Calculated properties

DFT-PBE gives Ta₂O₅ [Pmm2, no. 25] (+1% biaxial strain in the (001) plane) a maximum first-shell Ta–neighbour separation r_max of 2.521 Å and an out-of-plane strain ε⊥ for the (001) orientation of -0.578 %.

DFT-PBEsol predicts that Ta3NbSe16I2 [F222] (+1% uniaxial strain along [001]) has a maximum first-shell Ta–neighbour separation r_max of 2.703 Å and a mean ε_trans of -0.154 %.

DFT-PBE gives TaNbP2 [Pmm2] (+0.8% uniaxial strain along [010]) a maximum first-shell Ta–neighbour separation r_max of 2.549 Å and a mean ε_trans of -0.299 %.

PBE+D3(BJ) gives TaWMo₂Se₈ [Pmm2, no. 25] (+2% biaxial strain in the (010) plane) a maximum first-shell Ta–neighbour separation r_max of 2.583 Å and an out-of-plane strain ε⊥ for the (010) orientation of -0.696 %.

DFT-r2SCAN gives HfTa₂NbO₈ [Imm2, no. 44] (-3% uniaxial strain along [010]) a maximum first-shell Ta–neighbour separation r_max of 2.097 Å and a mean ε_trans of 0.776 %.

PBE+D3(BJ) gives Hf2TaS5Se [Cm] (+1.5% biaxial strain in the (001) plane) a maximum first-shell Ta–neighbour separation r_max of 2.590 Å and an out-of-plane strain ε⊥ for the (001) orientation of -0.550 %.

DFT-PBEsol gives Ta2TiVC4 [P2/m] (+2% biaxial strain in the (010) plane) a maximum first-shell Ta–neighbour separation r_max of 2.237 Å and an out-of-plane strain ε⊥ for the (010) orientation of -1.016 %.

DFT-r2SCAN predicts that Ta₅NbN₃ [Cm, no. 8] (+1% biaxial strain in the (001) plane) has a maximum first-shell Ta–neighbour separation r_max of 2.175 Å and an out-of-plane strain ε⊥ for the (001) orientation of -0.856 %.

DFT-PBEsol predicts that Y3TaO7 [C2221] (-1% uniaxial strain along [010]) has a maximum first-shell Ta–neighbour separation r_max of 2.019 Å and a mean ε_trans of 0.273 %.

DFT-r2SCAN gives LaTaO₄ [P2/c, no. 13] (-0.5% uniaxial strain along [001]) a maximum first-shell Ta–neighbour separation r_max of 2.212 Å and a mean ε_trans of 0.183 %.

DFT-PBEsol predicts that Ta₂TiSi₆ [C222, no. 21] (-2% uniaxial strain along [010]) has a maximum first-shell Ta–neighbour separation r_max of 2.758 Å and a mean ε_trans of 0.291 %.

DFT-PBEsol gives Ta2W3 [Fmmm] a maximum first-shell Ta–neighbour separation r_max of 3.298 Å.